First-principles data

## amorphous SiO2 with 4.1 OH per nm², reaction OH* + CF3COOH → O2CCF3* + H2O, 1.45 nm² cell, gas at 10 Pa
transition-state theory on r2SCAN+rVV10 results
remark: this method missed its lab check on sticking probabilities; one patch of a glass that a learned potential made; the slab has a lower form
log10 of the net rate per site in s⁻¹, ignoring competing reactions (150 °C): -3.2
log10 of the net rate per site in s⁻¹, ignoring competing reactions (250 °C): -3.0
log10 of the net rate per site in s⁻¹, ignoring competing reactions (350 °C): -2.9
log10 of the net rate per site in s⁻¹, ignoring competing reactions (450 °C): -2.7